Calculated properties

PBE run on HfTaNb2Si4 (Pmmm) finished: density ρ = 8.393 g/cm³, mean nearest-neighbour distance = 2.618 Å, lattice parameter a = 3.625 Å, lattice parameter b = 4.716 Å, c lattice constant = 7.610 Å, avg. NN distance at the Nb site (12 neighbors) = 2.877 Å
PBEsol run on PbCd2Se3 (Imm2) finished: density ρ = 5.931 g/cm³, mean nearest-neighbour distance = 2.673 Å, lattice parameter a = 4.363 Å, lattice parameter b = 13.68 Å, c lattice constant = 6.277 Å, avg. NN distance at the Se site (4 neighbors) = 2.736 Å
PBE+D3(BJ) run on ZnSnN2 (P-6m2) finished: density ρ = 5.918 g/cm³, mean nearest-neighbour distance = 1.994 Å, lattice parameter a = 3.454 Å, c lattice constant = 5.760 Å, avg. NN distance at the Sn site (3 neighbors) = 1.994 Å
PBEsol run on Hg2ZnSe2Te (Immm) finished: density ρ = 9.130 g/cm³, mean nearest-neighbour distance = 2.776 Å, lattice parameter a = 3.958 Å, lattice parameter b = 5.693 Å, c lattice constant = 12.14 Å, avg. NN distance at the Hg site (6 neighbors) = 2.885 Å
PBE run on CrMoC2 (R-3m) finished: density ρ = 7.427 g/cm³, mean nearest-neighbour distance = 2.106 Å, lattice parameter a = 3.032 Å, c lattice constant = 14.49 Å, avg. NN distance at the Mo site (6 neighbors) = 2.170 Å
PBE run on SbCoO3 (R3) finished: density ρ = 6.255 g/cm³, mean nearest-neighbour distance = 2.058 Å, lattice parameter a = 5.386 Å, avg. NN distance at the Co site (3 neighbors) = 2.036 Å
PBEsol run on L12 Fe3Al finished: density ρ = 6.845 g/cm³, mean nearest-neighbour distance = 2.555 Å, lattice parameter a = 3.614 Å, avg. NN distance at the Al site (12 neighbors) = 2.555 Å [observed: Fe3Al (DO3, Fm-3m): density = 6.72 g/cm³ (listed for Cr-containing Fe3Al (about 5% Cr, minor Mo, Nb, Zr, B))]
PBEsol run on Rh3Cu4Al5 (Cmm2) finished: density ρ = 7.148 g/cm³, mean nearest-neighbour distance = 2.418 Å, lattice parameter a = 4.609 Å, lattice parameter b = 8.198 Å, c lattice constant = 8.581 Å, d_avg (Rh site to first-shell neighbours) = 2.802 Å
PBE run on ordered Ga0.5In0.5N (P3m1) finished: density ρ = 6.345 g/cm³, mean nearest-neighbour distance = 2.028 Å, lattice parameter a = 3.398 Å, c lattice constant = 16.69 Å, avg. NN distance at the In site (4 neighbors) = 2.143 Å
r²SCAN run on Ta3Hf2N5 (Amm2) finished: density ρ = 14.38 g/cm³, mean nearest-neighbour distance = 2.231 Å, lattice parameter a = 2.888 Å, lattice parameter b = 2.988 Å, c lattice constant = 25.95 Å, avg. NN distance at the Hf site (6 neighbors) = 2.276 Å
PBE run on Co3PtPdNi (Pmm2) finished: density ρ = 11.77 g/cm³, mean nearest-neighbour distance = 2.502 Å, lattice parameter a = 2.631 Å, lattice parameter b = 3.677 Å, c lattice constant = 7.828 Å, avg. NN distance at the Co site (12 neighbors) = 2.614 Å
PBE run on BiInN2 (R-3m) finished: density ρ = 9.665 g/cm³, mean nearest-neighbour distance = 2.434 Å, lattice parameter a = 3.498 Å, c lattice constant = 17.11 Å, avg. NN distance at the Bi site (6 neighbors) = 2.558 Å
PBEsol run on Ag3In4Sn (Pm) finished: density ρ = 8.420 g/cm³, mean nearest-neighbour distance = 2.857 Å, lattice parameter a = 5.448 Å, lattice parameter b = 4.523 Å, c lattice constant = 7.238 Å, lattice parameter β (conventional cell) = 94.59 °
PBEsol run on fluorite-type PtSn2 finished: density ρ = 10.70 g/cm³, mean nearest-neighbour distance = 2.794 Å, lattice parameter a = 6.452 Å, avg. NN distance at the Pt site (8 neighbors) = 2.794 Å [observed: a = 6.41 Å (fluorite type)]
r²SCAN run on cubic perovskite RbCaF3 finished: density ρ = 3.441 g/cm³, mean nearest-neighbour distance = 2.409 Å, lattice parameter a = 4.450 Å, avg. NN distance at the Ca site (6 neighbors) = 2.225 Å [observed: density = 3.429 g/cm³ (cubic perovskite, 298 K, X-ray density), a = 4.45 Å (cubic perovskite)]
PBEsol run on SnTi2N2O (I4mm) finished: density ρ = 5.641 g/cm³, mean nearest-neighbour distance = 2.059 Å, lattice parameter a = 2.940 Å, c lattice constant = 17.61 Å, avg. NN distance at the Sn site (6 neighbors) = 2.527 Å
PBEsol run on LiPd4HgAl2 (R-3m) finished: density ρ = 9.767 g/cm³, mean nearest-neighbour distance = 2.564 Å, lattice parameter a = 4.255 Å, c lattice constant = 22.36 Å, avg. NN distance at the Hg site (14 neighbors) = 2.949 Å
PBE run on cubic perovskite SrSnO3 finished: density ρ = 6.092 g/cm³, mean nearest-neighbour distance = 2.224 Å, lattice parameter a = 4.108 Å, avg. NN distance at the Sn site (6 neighbors) = 2.054 Å [observed: SrSnO3 (orthorhombic, Pnma): density = 6.56 g/cm³ (powder, X-ray density)]
PBE run on LuInO3 (P63/mmc) finished: density ρ = 8.085 g/cm³, mean nearest-neighbour distance = 2.148 Å, lattice parameter a = 3.594 Å, c lattice constant = 12.40 Å, minimum In–neighbor distance d_min = 2.075 Å [observed: LuInO3 (P63cm): density = 8.3 g/cm³]
PBEsol run on delta-NbN finished: density ρ = 8.460 g/cm³, mean nearest-neighbour distance = 2.189 Å, lattice parameter a = 4.378 Å, minimum Nb–neighbor distance d_min = 2.189 Å [observed: density = 8.371 g/cm³ (NaCl type, 298 K, theoretical, from lattice constants), a = 4.394 Å (NaCl type, 298 K)]
PBE run on Y2ScAlO6 (P4/mmm) finished: density ρ = 4.966 g/cm³, mean nearest-neighbour distance = 2.044 Å, lattice parameter a = 3.887 Å, c lattice constant = 7.651 Å, avg. NN distance at the Y site (12 neighbors) = 2.735 Å
PBE run on TiTa3O8 (P4/mmm) finished: density ρ = 9.643 g/cm³, mean nearest-neighbour distance = 2.113 Å, lattice parameter a = 3.525 Å, c lattice constant = 9.960 Å, avg. NN distance at the Ti site (8 neighbors) = 2.189 Å
PBEsol run on D03 Cu3Sn finished: density ρ = 9.220 g/cm³, mean nearest-neighbour distance = 2.625 Å, lattice parameter a = 6.063 Å, avg. NN distance at the Cu site (8 neighbors) = 2.625 Å [observed: a = 6.11 Å (γ, cF16); Cu3Sn (phase not stated): density = 8.9 g/cm³ (298 K)]
PBE run on Hg3S2Se (P3m1) finished: density ρ = 7.295 g/cm³, mean nearest-neighbour distance = 2.614 Å, lattice parameter a = 4.304 Å, c lattice constant = 10.57 Å, avg. NN distance at the Hg site (4 neighbors) = 2.639 Å
PBE run on Ge5SSeTe3 (I4mm) finished: density ρ = 5.531 g/cm³, mean nearest-neighbour distance = 2.675 Å, lattice parameter a = 4.155 Å, c lattice constant = 29.80 Å, avg. NN distance at the Ge site (6 neighbors) = 2.964 Å
PBE run on ordered Cd0.5Hg0.5Se (P-4m2) finished: density ρ = 6.474 g/cm³, mean nearest-neighbour distance = 2.689 Å, lattice parameter a = 4.408 Å, c lattice constant = 6.216 Å, avg. NN distance at the Se site (4 neighbors) = 2.697 Å
rev-vdW-DF2 run on ScBN2 (P-6m2) finished: density ρ = 3.174 g/cm³, mean nearest-neighbour distance = 1.857 Å, lattice parameter a = 3.217 Å, c lattice constant = 4.891 Å, avg. NN distance at the Sc site (3 neighbors) = 1.857 Å
PBE run on HfGe2SnO8 (P-4m2) finished: density ρ = 7.176 g/cm³, mean nearest-neighbour distance = 1.947 Å, lattice parameter a = 3.438 Å, c lattice constant = 11.17 Å, avg. NN distance at the Ge site (4 neighbors) = 1.915 Å
LDA run on Cu3Co (Cmmm) finished: density ρ = 9.641 g/cm³, mean nearest-neighbour distance = 2.398 Å, lattice parameter a = 2.612 Å, lattice parameter b = 4.022 Å, c lattice constant = 8.184 Å, avg. NN distance at the Cu site (8 neighbors) = 2.414 Å
PBE run on Sn2CO6 (C222) finished: density ρ = 3.808 g/cm³, mean nearest-neighbour distance = 1.640 Å, lattice parameter a = 5.438 Å, lattice parameter b = 9.138 Å, c lattice constant = 6.063 Å, avg. NN distance at the Sn site (4 neighbors) = 1.948 Å
PBEsol run on NaP (P4/mmm) finished: density ρ = 2.620 g/cm³, mean nearest-neighbour distance = 2.787 Å, lattice parameter a = 2.787 Å, c lattice constant = 4.404 Å, avg. NN distance at the P site (12 neighbors) = 2.899 Å
PBE run on W4NS (I-4m2) finished: density ρ = 15.47 g/cm³, mean nearest-neighbour distance = 2.226 Å, lattice parameter a = 4.588 Å, c lattice constant = 7.971 Å, avg. NN distance at the N site (6 neighbors) = 2.260 Å